DFT results

formula & method & remark & shortest bond from adsorbate Al to surface Ni [Å] & shortest bond from adsorbate Al to surface Al [Å] & shortest bond from adsorbate I to surface Ni [Å] & shortest bond from adsorbate I to surface Al [Å] & longest C-C bond length within the adsorbate [Å] & Al-C bond length within the adsorbate [Å] \\
\hline
AlCpI2 adsorbed on Al/Ni-terminated NiAl(110) & rev-vdW-DF2 & some starts fell apart, so it may be short-lived & 2.30 & 3.14 & 2.80 & 2.96 & 1.46 & 2.06 \\